Simulation summary

C2Cl4N3P (Cmcm), +1% biaxial strain in the (001) plane, other dimensions held by rev-vdW-DF2 -> mh* (harmonic average over directions) 1.778 m_e, strain-induced change in total energy 0.386 meV atom⁻¹, mean biaxial stress (tension positive) 0.335 GPa
Ca₃HfTiO₇ (calcium hafnium titanium oxide) (I4mm), at 16 GPa by DFT-PBEsol -> mh* (harmonic average over directions) 1.284 m_e
Ca₅P₈ (calcium phosphide) (C2/m), +1% (001) biaxial strain by MVS -> mh* (harmonic average over directions) 0.724 m_e
Mg2SiTe4 (I-42m) by WC (remark: doubtful) -> mh* (harmonic average over directions) 0.776 m_e